Computed values

α-cristobalite SiO2(101) with 4.9 single silanols per nm², band of the antisymmetric Ir-C stretch of CH bonded to two C and Ir (mixed with the rock of CH2 bonded to two C; the lower in wavenumber of 2 such; one mode per cell) at the reacting site after the step O-H* + Ir(EtCp)(cod) → O-Ir(cod)* + EtCpH (cod = 1,5-cyclooctadiene), 1.6 nm² cell
functional: rev-vdW-DF2
remark: the product may have lower forms
avg. bond length (stretching bonds): 2.085 Å

Ru(0001) covered by a quarter monolayer of hcp-hollow O in a (2×2) structure, band of the antisymmetric Ru-C stretch of CH bonded to two C and Ru (mixed with the skeletal bend at CH bonded to two C and Ru; the higher in wavenumber of 2 such; one mode per cell) at the reacting site after the step RuCp2 → C10H9Ru* + H* (RuCp2 dissociates at a C-H bond of a ring), 1.0 nm² cell
functional: rev-vdW-DF2
remark: the product may have lower forms
avg. bond length (stretching bonds): 2.176 Å

otherwise hydrogen-terminated Si(110) surface, band of the antisymmetric B-Cl stretch of Cl bonded to B (one mode per cell) at the reacting site after the step BCl3(g) → BCl2* + Cl* (at two bonded surface atoms (bare Si and bare Si)), 1.3 nm² cell
functional: r2SCAN+rVV10
remark: the product may have lower forms
avg. bond length (stretching bonds): 1.747 Å
Cartesian spring constant between the bonded atoms along the internuclear axis: 17.3 eV/Å²

amorphous Si$_3$N$_4$ at surface coverages of 4.3 nm⁻² for NH$_2$ and 4.3 nm⁻² for NH, band of the symmetric N-H stretch of NH2 bonded to Si (2 modes per cell) at the reacting site before the step N-H* + SiMe3(NMe2) → N-SiMe3* + HNMe2, 1.2 nm² cell
functional: r2SCAN+rVV10
remark: one small patch, and a learned potential made the glass
avg. bond length (stretching bonds): 1.013 Å
Cartesian spring constant between the bonded atoms along the internuclear axis: 41.3 eV/Å²

clean Si0.75Ge0.25(001)-2×1, band of the antisymmetric P-H stretch of PH2 bonded to Si (one mode per cell) at the reacting site after the step PH3(g) → PH2* + H* (at the two atoms of one dimer (bare Si and bare Si)), 2.4 nm² cell
functional: PBEsol
remark: the product may have lower forms
avg. bond length (stretching bonds): 1.440 Å

hydroxylated α-Al$_2$O$_3$(0001) with a bridging OH density of 15.3 nm⁻², band of the O-H stretch of hydrogen-bonded OH bonded to two Al (the lower in wavenumber of 2 such; one mode per cell) at the reacting site after the step O-H* + Si(nPr)Cl3 → O-Si(nPr)Cl2* + HCl, 1.4 nm² cell
functional: r2SCAN+rVV10
remark: the product may have lower forms
avg. bond length (stretching bonds): 0.965 Å
Cartesian spring constant between the bonded atoms along the internuclear axis: 46.6 eV/Å²
H···O hydrogen-bond length: 1.98 Å

bare Ir(111) surface, band of the C-H stretch of CH bonded to two C and Ir (the lower in wavenumber of 2 such; one mode per cell) at the reacting site after the step RuCp2 → Ru(C5H5)* + C5H5*, 1.0 nm² cell
functional: PBEsol
remark: the product may have lower forms
avg. bond length (stretching bonds): 1.099 Å

bare W(110) surface, band of the C-H stretch of CH3 bonded to N (the higher in wavenumber of 2 such; 2 modes per cell) at the reacting site after the step SiMe3(NMe2) → SiMe3* + NMe2*, 1.1 nm² cell
functional: r2SCAN+rVV10
remark: the product may have lower forms
avg. bond length (stretching bonds): 1.100 Å
Cartesian spring constant between the bonded atoms along the internuclear axis: 27.9 eV/Å²

bare Mo(110) surface, band of the C-H stretch of CH3 bonded to Mo and Si (the highest in wavenumber of 3 such; 2 modes per cell) at the reacting site after the step SiHMe3 → SiMe3* + H*, 1.1 nm² cell
functional: rev-vdW-DF2
remark: the product may have lower forms
avg. bond length (stretching bonds): 1.103 Å

amorphous InGaZnO$_4$ surface with 6.9 OH groups per nm², band of the O-H stretch of OH bonded to Al and In (one mode per cell) at the reacting site after the step O-H* + AlMe3 → O-AlMe2* + CH4, 1.2 nm² cell
functional: r2SCAN+rVV10
remark: one small patch, and a learned potential made the glass; the product may have lower forms
avg. bond length (stretching bonds): 0.960 Å
Cartesian spring constant between the bonded atoms along the internuclear axis: 50.7 eV/Å²

hydroxylated monoclinic HfO$_2$(-111) with terminal and bridging OH densities of 2.3 and 2.3 nm⁻² respectively, band of the antisymmetric Hf-O stretch of O bonded to three Hf and Ti (mixed with the Hf-O stretch of O bonded to Hf and Ti; Ti-O stretch of O bonded to three Hf and Ti; one mode per cell) at the reacting site after the step O-H* + TiCl4 → O-TiCl3* + HCl, 1.3 nm² cell
functional: rev-vdW-DF2
remark: the product may have lower forms
avg. bond length (stretching bonds): 2.256 Å

hydroxylated h-La$_2$O$_3$(0001) slab carrying 10.0 OH groups per nm², band of the antisymmetric La-O stretch of O bonded to Hf and three La (mixed with the Hf-O stretch of OH bonded to Hf and two La; skeletal bend at La bonded to eight O; one mode per cell) at the reacting site before the step O-HfCl3* + H2O → O-HfCl2(OH)* + HCl (earlier: HfCl4 binds at O-H and loses Cl as HCl), 1.2 nm² cell
functional: rev-vdW-DF2
remark: one of several forms of this termination
avg. bond length (stretching bonds): 2.488 Å